Calculated properties

Mn₃Co₃SiP₂ in P6̄, hexagonal
functional: DFT-PBE
crystallographic density Dx: 6.91 g/cm^3
formation energy with respect to competing phases: 30 meV atom⁻¹
E_coh: 4.79 eV atom⁻¹
N(EF): 0.70 per eV per atom

Rh₂TeBr₅ in P1̄, triclinic
functional: r2SCAN+D4
crystallographic density Dx: 5.89 g/cm^3

LaLu₃S₄ in I4/mmm, tetragonal
functional: DFT-r2SCAN
bulk modulus: 102 GPa

MgNi₁₁H₆ in P31m, trigonal
functional: DFT-PBE
atomic volume: 8.2 Å^3/atom

Sr4FeIrO8 in Cmmm
functional: DFT-r2SCAN
remark: the magnetic order is undecided
maximum on-site magnetic moment: 3.83 μB
magnetization: 0.42 T
abs(P(EF)): 98 %
energy of the lowest non-ferromagnetic order relative to the ferromagnetic state: 2 meV per magnetic atom

SrCrF₄ in I4/mcm, tetragonal
functional: r2SCAN+U+rVV10
theoretical minimum direct energy gap: 3.25 eV

MgAg₂Sn in Fm3̄m, cubic
functional: DFT-PBE
atomic volume: 20.2 Å^3/atom

WMoSi4N8 in P-6m2
functional: r2SCAN+rVV10
shear modulus μ: 85 GPa
Young's modulus E: 211 GPa

TiNbAlB₆ in P6̄m2, hexagonal
functional: DFT-r2SCAN
bulk modulus: 257 GPa

CaEu₂H₄Br₂ in I4/mmm, tetragonal
functional: DFT-r2SCAN
maximum on-site magnetic moment: 6.70 μB
magnetization: 0.98 T
energy of the lowest non-ferromagnetic order relative to the ferromagnetic state: 1 meV per magnetic atom

SrAl2Se4 in I422
functional: HSEsol
magnetic moment: 0.00 μB per atom

Ni5Be4B in C2/m
functional: DFT-r2SCAN
atomic volume: 8.5 Å^3/atom